According to r2SCAN+rVV10, a free-standing (100) slab of nonpolar orthorhombic (Pbcn) ZrO2 with 6 cation layers (indices based on a 5.0 × 5.6 × 5.2 Å unit cell, +1.5% in-plane biaxial strain, no adsorbates) (remark: not checked against measurements) has an in-plane normal stress of the equally strained bulk along the 5.26 Å lattice vector (positive in tension) of 1.99 GPa, a σ_22 for bulk material strained to match the film (axis 2 in-plane and perpendicular to the 5.26 Å cell edge, tension positive) of 0.28 GPa and an in-plane shear stress along the 5.26 Å cell axis (absolute value, bulk reference at the same strain) of 0.00 GPa.
At the r2SCAN+rVV10 level, a freestanding (100)-oriented monoclinic HfO2 (P21/c) thin film with a thickness of 6 cation layers (under +1.5% biaxial strain, clean surfaces) (remark: not checked against measurements) shows an in-plane normal stress of the equally strained bulk along the 5.26 Å lattice vector (positive in tension) of 6.96 GPa, a σ_22 for bulk material strained to match the film (axis 2 in-plane and perpendicular to the 5.26 Å cell edge, tension positive) of 5.48 GPa, an in-plane shear stress along the 5.26 Å cell axis (absolute value, bulk reference at the same strain) of 0.01 GPa, a tensile surface stress along the 5.26 Å in-plane lattice vector (compression negative) of -0.07 N/m, a surface stress in the in-plane direction orthogonal to the 5.26 Å edge of the surface cell (positive values tensile) of -0.18 N/m and a magnitude of the surface shear stress along the 5.26 Å cell edge of 0.00 N/m.
According to r2SCAN+rVV10, a freestanding (010)-oriented monoclinic Hf0.5Zr0.5O2 (P21/c) thin film with a thickness of 6 cation layers (alternate-plane Hf/Zr ordering, ε_biaxial = +3%, bare surfaces) (remark: not checked against measurements) has an in-plane normal stress of the equally strained bulk along the 5.26 Å lattice vector (positive in tension) of 8.95 GPa, a σ_22 for bulk material strained to match the film (axis 2 in-plane and perpendicular to the 5.26 Å cell edge, tension positive) of 7.10 GPa, an in-plane shear stress along the 5.26 Å cell axis (absolute value, bulk reference at the same strain) of 1.17 GPa, a tensile surface stress along the 5.26 Å in-plane lattice vector (compression negative) of 3.80 N/m, a surface stress in the in-plane direction orthogonal to the 5.26 Å edge of the surface cell (positive values tensile) of 8.03 N/m and a magnitude of the surface shear stress along the 5.26 Å cell edge of 0.44 N/m.